Formula & Space group & Case & Functional & Remark & Result \\
\hline
InBiO2 & - & (10-10) film, about 9 Å thick (on the ordered crystal's own axes), with Au for the outermost Bi & rev-vdW-DF2 & - & vacuum work function 4.39 eV \\
hexagonal intermetallic WRu$_{5}$ & No. 189 & - & MACE-MPA-0 (machine-learned potential) & - & second-order elastic constant C$_{44}$ 150.1 GPa; Voigt-Reuss-Hill Poisson ratio ν$_{VRH}$ 0.294; speed of sound (longitudinal, polycrystalline) 6.716 km/s; polycrystalline shear wave velocity 3.627 km/s; elastic-constant Debye temperature T$_{D}$ 495.8 K \\
tetragonal calcium cobalt nickel silicide (CaCoNiSi$_{2}$) & No. 119 & (100) facet, 7.7 Å film & HSE06 & doubtful: the cells may differ in a second way, such as a distortion that only some of them made, so their differences needn't come from the stated change & mean density of states in a window of roughly ±0.2 eV centred on E$_{F}$ 0.440 states/eV per atom \\
FeCoGaSi & F-43m & (110) surface, 5.9 Å film & PET-OMat-S (machine-learned potential) & - & γ$_{surf}$ 1.34 J/m² \\
lead zinc telluride (PbZnTe$_{2}$) & - & neutral Pb vacancy in a sheet, 36-atom cell & HSE06 & - & theoretical largest E$_{g}$ near the Fermi energy 1.085 eV; total spin moment per cell 2 μ_B; largest atomic spin magnetic moment 0.446 μ_B \\
monoclinic Y$_{6}$PSe$_{3}$S$_{2}$ & No. 12 & - & GGA-PBEsol & - & ΔH$_{f}$ -1.98 eV atom⁻¹ \\
tetragonal intermetallic TaVRh$_{6}$ & No. 123 & Ta-site Hf, 1 in 4 & GGA-PBEsol & - & substitutional energy -0.54 eV \\
rhombohedral francium niobium fluoride (FrNbF$_{6}$) & No. 148 & (11-20) facet, 4.1 Å film & r²SCAN & doubtful: this method may have relaxed the cell to another structure than the given one & electron affinity 3.66 eV \\
rock-salt ScSe & Fm-3m & (110) surface, 3.8 Å film & BEEF-vdW & - & mean density of states in a window of roughly ±0.2 eV centred on E$_{F}$ 1.125 states/eV per atom \\
tetragonal titanium germanide (Ti$_{2}$Ge) & No. 139 & (001) facet, 21.4 Å film & HSE06 & - & vacuum work function 3.66 eV \\
tetragonal AlGaNi$_{2}$Co$_{2}$Ti$_{2}$ & No. 115 & - & r²SCAN & - & mean density of states in a window of roughly ±0.4 eV centred on E$_{F}$ 0.317 states/eV per atom; spin polarization near the Fermi level 38.92 %; largest atomic spin magnetic moment 1.413 μ_B \\
monoclinic lithium cadmium cobalt nitride (Li$_{2}$CdCoN$_{2}$) & No. 8 & - & PBEsol+SOC & - & mean density of states in a window of roughly ±0.4 eV centred on E$_{F}$ 0.509 states/eV per atom \\